| compound | symmetry | system | functional | remark | result |
|---|---|---|---|---|---|
| clean Cu(111) | - | C atom (bonded to 2 H and 2 C; one of 2 alike) of intact adsorbed BuSH, surface coverage 1.14 nm⁻² | RPBE ΔSCF on r²SCAN+rVV10 geometries | not checked against measurements; the hole is probably overscreened in this small cell | core-level C 1s binding-energy shift (relative to C bonded to 2 H and 2 C in gaseous BuSH, 1.52 and 1.53 Å from its heavy neighbours, after adding the adsorbate-free surface's work function) -1.03 eV |
| CH3C(CH3)N adsorbed on W(110) | - | - | RPBE//rev-vdW-DF2 | the same calculation in rev-vdW-DF2 missed its lab check | formation energy (against CH4(g), NH3(g) and H2(g)) 2.02 eV |
| gas-phase abstraction Ru(dmpd)2 + H → Ru(CH3C(CH2)CHC(CH2)CH2)(dmpd) + H2 | - | dmpd: 2,4-dimethylpentadienyl | transition-state theory with Eckart tunneling on PW6B95-D3(BJ)//ωB97X-D3(BJ) | not checked against measurements | log10 of the rate constant in cm³ molecule⁻¹ s⁻¹ (100 °C, high-pressure limit) -13.9; log10 of the rate constant in cm³ molecule⁻¹ s⁻¹ (200 °C, high-pressure limit) -13.2; log10 of the rate constant in cm³ molecule⁻¹ s⁻¹ (300 °C, high-pressure limit) -12.8; log10 of the rate constant in cm³ molecule⁻¹ s⁻¹ (400 °C, high-pressure limit) -12.4 |
| Si2W | I4/mmm | substitutional Co impurity at the W site | r²SCAN | not checked against measurements; may not be converged with the cell's size; the lone guest isn't fully relaxed | solution energy (against bulk Co and bulk W) 1.70 eV |